ωB97M-V//ωB97X-D3(BJ) gives the gas-phase silylation Ir(acac)(CO)2 + SiH4 → Ir(SiH3)(CO)2 + Hacac (Hacac: acetylacetone (enol), acac: acetylacetonate) (remark: not checked against measurements) an enthalpy change at 298 K from the separated reactants to the singlet activated complex of step 2 of 2 of 116.1 kJ/mol.

CCSD(T)//ωB97X-D3(BJ) predicts that the gas-phase insertion reaction of SiCl2 with MoO2I2 giving MoO2(SiCl2I)I (remark: the same calculation in ωB97M-V missed its lab check on activation energies; a lower saddle may exist; its basis overbinds saddles with such heavy atoms, so the barrier is probably too low) has an enthalpy change at 298 K from the separated reactants to the singlet activated complex of step 2 of 2 of -71.4 kJ/mol.

PBE0-D3(BJ)//ωB97X-D3(BJ) gives the gas-phase reaction of Ir(acac)(CO)2 with BH3 to give IrH(CO)2 and BH2OC(CH3)(CHC(CH3)(O)) by ligand exchange (acac: acetylacetonate) (remark: not checked against measurements) an enthalpy change at 298 K from the separated reactants to the singlet activated complex of step 1 of 2 of -27.0 kJ/mol.

r²SCAN-D4//ωB97X-D3(BJ) gives the vapor-phase oxidative addition (OA) step Ru(CH2CHCH2)2 + SiH2Cl2 → RuH(CH2CHCH2)2(SiHCl2) (remark: the same calculation in ωB97M-V missed its lab check on activation energies) an enthalpy change at 298 K from the separated reactants to the singlet activated complex of step 2 of 2 of -159.5 kJ/mol.

ωB97M-V//ωB97X-D3(BJ) predicts that the bimolecular gas-phase exchange Rh(CH2CHCH2)(CO)2 + Al(CH3)3 → Rh(CH3)(CO)2 + Al(CH2CHCH2)(CH3)2 (remark: not checked against measurements) has an enthalpy change at 298 K from the separated reactants to the singlet activated complex of step 1 of 2 of 27.4 kJ/mol.

ωB97M-V//ωB97X-D3(BJ) gives the bimolecular gas-phase exchange BCl3 + AlI3 → BCl2I + AlClI2 (remark: not checked against measurements) an enthalpy change at 298 K from the separated reactants to the singlet activated complex of step 2 of 2 of -6.0 kJ/mol.

PBE0-D3(BJ)//ωB97X-D3(BJ) predicts that the gas-phase reaction WCl5 + Si(OCH3)(OSiH3)3 → W(OSi(OSiH3)3)Cl4 + CH3Cl (second reactant: a molecular model of a methoxy group; surface modeled: silica) (remark: not checked against measurements; strong spin-orbit coupling is left out) has a transition-state enthalpy at 298 K (relative to the separated reactants, doublet path, step 2 of 2) of 48.7 kJ/mol.

PW6B95-D3(BJ)//ωB97X-D3(BJ) predicts that the reaction CpNi(C3H5)(g) + AlH3(g) → CpNiH(g) + AlH2(CH2CHCH2)(g) (remark: not checked against measurements; spin-contaminated) has an enthalpy change at 298 K from the separated reactants to the singlet activated complex of step 1 of 2 of -12.2 kJ/mol.